Computed values

Au1 Pt3 (space group Pm-3m, no. 221) by PBE (remark: doubtful: it includes the strain energy of another functional's geometry) → ΔH_mix from the Fm-3m end members Pt and Au 69.14 meV/atom
PtAu (space group P4/mmm) by SevenNet-0 (machine-learned potential) → ΔH_mix from the Fm-3m end members Pt and Au 52.17 meV/atom
L12 PtAu3 (space group Pm-3m) by WC (remark: doubtful: it includes the strain energy of another functional's geometry) → ΔH_mix from the Fm-3m end members Pt and Au 35.60 meV/atom